DFT results

Q: What does PBEsol give for La2Al in C2/c, no. 15?
A: The ΔE_f is -0.2 eV atom⁻¹.

Task: estimate the MS-PBEl result for TaScY in I4mm, no. 107.
Answer: ΔE_f 0.3 eV atom⁻¹

Q: What does r2SCAN give for ThLaN2I in P2_1/m, no. 11 (under an applied pressure of 2 GPa)?
A: The atomic volume is 25 Å³/atom.

Q: What does r2SCAN give for MoTi2C2Si in P6_3mc, no. 186?
A: The ρ_ab (phonon-limited, 300 K) is 26.96 micro-ohm cm, the ρ_c (phonon-limited, 300 K) is 42.52 micro-ohm cm, the total EPC strength λ is 0.463 and the electronic mean free path ℓ at 300 K is 7.345 nm.

Task: estimate the r2SCAN+rVV10 result for BiFe2SbO8 in Immm, no. 71 (+2.4% axial strain in the [100] direction).
Answer: maximum spin magnetic moment on a single atom 4.040 Bohr magnetons, E_strained − E_unstrained 5.708 meV/atom and uniaxial stress (+ tensile, − compressive) 6.561 GPa

Q: What does DD-r2SCANH give for Mg2SnSe4 in I-42m?
A: The calculated lowest direct bandgap is 3.298 eV.

Q: What does optB86b-vdW give for Zr2TeS in Pmc2_1, no. 26 (remark: doubtful: the cell and its end members may not have kept one structure)?
A: The formation energy referenced to the Pnma phases of ZrTe and ZrS is 150.2 meV/atom.

Q: What does r2SCAN give for KGeO6I in P312?
A: The m_e* is 0.63 m0.